First-principles data

According to vdW-DF-cx, As2CsMg4P in P4/mmm (remark: without LO-TO splitting) has a highest-frequency Γ mode without LO–TO splitting of 327 cm⁻¹.